{"formula": "B1 MgO", "case": "Sc–Ga complex (Sc(Mg)–Ga(Mg)), charge -1, spin 1/2, about C2v symmetry, nucleus: O with 5 Mg at 2.04 to 2.15 Å and 1 Ga at 2.19 Å, 4.54 Å from the atom with the most spin, mean of 2 alike", "xc": "HSE06 hybrid DFT", "¹⁷O principal hyperfine coupling constant (smallest in magnitude) [MHz]": 9.88, "¹⁷O principal hyperfine coupling constant (middle by magnitude) [MHz]": 10.0, "¹⁷O A-tensor eigenvalue of largest magnitude [MHz]": 13.0, "core-polarization contribution to the ¹⁷O isotropic hyperfine coupling constant [MHz]": -0.68}
{"formula": "alpha-quartz SiO2", "sg": "P3221", "case": "S on O's site next to a vacancy of O, charge +1, spin 1/2, about C1 symmetry, nucleus: O with 2 Si at 1.61 to 1.62 Å, 3.19 Å from the atom with the most spin", "xc": "HSE06 hybrid DFT", "remark": "this charge is never the stable one", "¹⁷O principal hyperfine coupling constant (smallest in magnitude) [MHz]": -11.3, "¹⁷O principal hyperfine coupling constant (middle by magnitude) [MHz]": -11.4, "¹⁷O A-tensor eigenvalue of largest magnitude [MHz]": -16.7, "core-polarization contribution to the ¹⁷O isotropic hyperfine coupling constant [MHz]": 1.00}
{"formula": "theta-Al2O3", "sg": "C2/m", "case": "N on O's site next to a vacancy of Al, charge +3, spin 1/2, on the Al site with 4 O at a mean 1.77 Å and the O site with 3 Al at a mean 1.83 Å, about Cs symmetry, nucleus: O with 3 Al at 1.78 to 1.86 Å, 3.75 Å from the atom with the most spin", "xc": "HSE06 hybrid DFT", "¹⁷O principal hyperfine coupling constant (smallest in magnitude) [MHz]": -4.50, "¹⁷O principal hyperfine coupling constant (middle by magnitude) [MHz]": -4.51, "¹⁷O A-tensor eigenvalue of largest magnitude [MHz]": -9.41, "core-polarization contribution to the ¹⁷O isotropic hyperfine coupling constant [MHz]": 1.14}
{"formula": "monoclinic HfO2", "sg": "#14", "case": "O–Nb complex (O(i)–Nb(Hf)), charge 0, spin 1/2, about C1 symmetry, nucleus: O with 2 O at 2.03 to 2.28 Å and 3 Hf at 2.11 to 2.35 Å, part of the defect and with the most spin", "xc": "HSE06 hybrid DFT", "remark": "this charge is never the stable one", "¹⁷O principal hyperfine coupling constant (smallest in magnitude) [MHz]": 38.1, "¹⁷O principal hyperfine coupling constant (middle by magnitude) [MHz]": 38.8, "¹⁷O A-tensor eigenvalue of largest magnitude [MHz]": -250, "core-polarization contribution to the ¹⁷O isotropic hyperfine coupling constant [MHz]": 84.0}
{"formula": "rutile TiO2", "sg": "P42/mnm", "case": "Hg on Ti's site, charge -1, spin 1/2, about Ci symmetry, nucleus: O with 3 Ti at 1.95 to 1.96 Å, 4.55 Å from the atom with the most spin, mean of 2 alike", "xc": "HSE06 hybrid DFT", "remark": "this charge is never the stable one", "¹⁷O principal hyperfine coupling constant (smallest in magnitude) [MHz]": -1.73, "¹⁷O principal hyperfine coupling constant (middle by magnitude) [MHz]": -1.81, "¹⁷O A-tensor eigenvalue of largest magnitude [MHz]": -4.40, "core-polarization contribution to the ¹⁷O isotropic hyperfine coupling constant [MHz]": 0.50}
{"formula": "wurtzite ZnO", "case": "Te-for-O substitution (Te(O)), charge +1, spin 1/2, about C1 symmetry, nucleus: O with 4 Zn at 1.94 to 2.00 Å, 3.21 Å from the atom with the most spin", "xc": "HSE06 hybrid DFT", "¹⁷O principal hyperfine coupling constant (smallest in magnitude) [MHz]": -8.61, "¹⁷O principal hyperfine coupling constant (middle by magnitude) [MHz]": -8.71, "¹⁷O A-tensor eigenvalue of largest magnitude [MHz]": -38.2, "core-polarization contribution to the ¹⁷O isotropic hyperfine coupling constant [MHz]": 8.30}
{"formula": "HfSiO4", "sg": "#141", "case": "Y–F complex (Y(Hf)–F(O)), charge +1, spin 1/2, about Cs symmetry, nucleus: O with 1 Si at 1.61 Å, 1 Y at 2.20 Å and 1 Hf at 2.23 Å, 2.98 Å from the atom with the most spin, mean of 2 alike", "xc": "HSE06 hybrid DFT", "¹⁷O principal hyperfine coupling constant (smallest in magnitude) [MHz]": 1.29, "¹⁷O principal hyperfine coupling constant (middle by magnitude) [MHz]": 1.45, "¹⁷O A-tensor eigenvalue of largest magnitude [MHz]": -13.2, "core-polarization contribution to the ¹⁷O isotropic hyperfine coupling constant [MHz]": 3.87}
{"formula": "monoclinic ZrO2", "sg": "P21/c", "case": "F on O's site next to Si on Zr's site, charge 0, spin 1/2, on the O site with 4 Zr at a mean 2.21 Å, about C1 symmetry, nucleus: O with 1 Si at 1.68 Å and 2 Zr at 2.15 Å, 1.68 Å from the atom with the most spin", "xc": "HSE06 hybrid DFT", "remark": "this charge is never the stable one", "¹⁷O principal hyperfine coupling constant (smallest in magnitude) [MHz]": -20.0, "¹⁷O principal hyperfine coupling constant (middle by magnitude) [MHz]": -20.6, "¹⁷O A-tensor eigenvalue of largest magnitude [MHz]": -44.2, "core-polarization contribution to the ¹⁷O isotropic hyperfine coupling constant [MHz]": 5.81}